First-principles data

LAK on r2SCAN geometries predicts that an O atom (neighbours Ga at 1.84 Å (which has 3 O), Ga at 1.88 Å (4 O), Zn at 2.17 Å (5 O); 2.23 Å from the defect) at an O vacancy with one H 3.6 Å away (charge 0; as H on metal; the missing O was bonded to 1 In, 2 Ga and 1 Zn; the metals nearest to the vacant site are Ga at 1.8 Å, Zn at 2.7 Å, Ga at 3.0 Å, Ga at 3.4 Å and Ga at 3.7 Å) in a-InGaZnO4 (low density, 4.75 g/cc) (remark: not checked against measurements; a learned potential made the glass; this form is never the stable one in HSE06) has a ¹⁷O isotropic hyperfine coupling constant of -97.0 MHz, a principal ¹⁷O HFCC (smallest in magnitude) of -79.0 MHz, an intermediate-magnitude principal value of the ¹⁷O hyperfine tensor of -80.0 MHz and a principal value of A(¹⁷O) with the largest magnitude of -131 MHz.